First-principles data

Ba2ScSbO6 (Fm-3m) was studied in r²SCAN, where its E_b (hydrogenic donor) equals 28.28 meV, its orbit radius of a donor electron in the hydrogenic model equals 12.4 angstrom and its total (electronic + ionic) dielectric constant ε_0 for screening of a point charge equals 20.2.

Within r²SCAN, Ba6 In4 Mg19 (F4̄3m) is found to have a maximum local magnetic moment of 0.03 Bohr magnetons, a magnetisation μ_0M of 0.01 T and an abs(P(E_F)) of 0.00 %.

Li6 Mg1 Te4 (111) (Fd3̄m) was studied in HSE06, as a correction to r2SCAN+rVV10, where its IP (HSE06) equals 5.12 eV and its electron affinity (EA) from the HSE06 hybrid functional equals 1.82 eV.

Sc₃ZrC₂NH₂ (R3m) was studied in r²SCAN, where its bulk modulus B equals 157 GPa.